formula, space group, theory, remark, energy difference ΔE with respect to the I41md phase [meV atom⁻¹]
niobium phosphide, Fm-3m, r²SCAN, doubtful: it includes the strain energy of another functional's geometry, 407.1
tantalum arsenide, Fm-3m, MACE-MPA-0 (machine-learned potential), -, 531.9